Computed values

Task: estimate the RPBE//rev-vdW-DF2 result for CH3OH* → CH3* + OH* on (CH3)3CN/Mo(110) ((CH3)3CN precoverage = 2.9 nm⁻²) (A = 1.75 nm²) (remark: not checked against measurements).
Answer: reaction energy (each species adsorbed separately) -1.73 eV

Q: What does rev-vdW-DF2 give for the loss of one H atom from adsorbed N(CH3)2 to the Co/Si-terminated CoSi2(110) surface, leaving CH3NCH2* and H* (remark: not checked against measurements)?
A: The reaction energy (each species adsorbed separately) is 0.29 eV.

Q: What does optB88-vdW//rev-vdW-DF2 give for the reaction Cu(acac)2* → Cu(CH3C(O)CHC(CH2)O)(acac)* + H* on Al/Cu-terminated η2-CuAl(001) (axes b < c < a) (acac: acetylacetonate) (remark: this method puts whole depositions too far uphill)?
A: The reaction energy (each species adsorbed separately) is -0.86 eV.

Task: estimate the rev-vdW-DF2 result for the loss of one H atom from adsorbed CH3CCHC(CH3)O to the Al/Ru-terminated RuAl(110) surface, leaving CH3C(O)CHCCH2* and H* (remark: not checked against measurements).
Answer: reaction energy (each species adsorbed separately) -0.31 eV

Task: estimate the optB88-vdW//rev-vdW-DF2 result for CH3CH2I* → CH3CHI* + H* on Rh(111) precovered with 9.9 CO/nm² (A = 1.01 nm²) (remark: not checked against measurements; the layer rearranges into a higher form than its reference, and a lower one may exist; an adsorbed state may be short-lived).
Answer: reaction energy (each species adsorbed separately) 0.98 eV

Q: What does RPBE//r²SCAN+rVV10 give for the ligand transfer Cl* + Sn(acac)2 → acac* + SnCl(acac), which hands acac to a top Zn atom (originally bonded to 4 Cl) on (100) crystal face of the δ form of ZnCl2 (cell area 1.82 nm²) (remark: not checked against measurements; the product has a lower form)?
A: The reaction energy (from the separated reactants to the separated products) is 0.70 eV.

Task: estimate the optB88-vdW//rev-vdW-DF2 result for scission of surface-bound COH into surface-bound OH and a carbon adatom on the Al/Co termination of CoAl(110) (remark: not checked against measurements).
Answer: reaction energy (each species adsorbed separately) -0.45 eV

Q: What does r²SCAN+rVV10//rev-vdW-DF2 give for the surface reaction AlI2* + NiCl2* ⟶ AlClI2* + NiCl* on the Al-terminated NiAl(100) slab (remark: this method puts whole depositions too far uphill; an adsorbate has partly split)?
A: The reaction energy (each species adsorbed separately) is -0.05 eV.